compound; space group; theory; formation enthalpy [eV per atom]
rhombohedral Y₂SiS; R3̄m, rhombohedral; r2SCAN+rVV10; -1.6
triclinic Ba₂Fe₂Al₂H₁₃; P1, triclinic; r²SCAN; -0.3